Simulation summary

When KCrAs2S7 in C2 (+2.4% biaxial strain in the (001) plane) is calculated with DFT (PBE), the largest on-site spin moment is 2.549 Bohr magnetons.
We ran DFT (r2SCAN) on BaFe2Ta2O9 in I4/mmm and found that its largest on-site spin moment is 4.010 Bohr magnetons.
When Y3CrC7 in Cmcm is calculated with DFT (PBE), the largest on-site spin moment is 0.000 Bohr magnetons.
When Ti3Ru2Al3 in Pmm2 is calculated with DFT (PBEsol) (remark: doubtful: the run may have ended in a false, metastable or unconverged electronic or spin state), the largest on-site spin moment is 0.006 Bohr magnetons.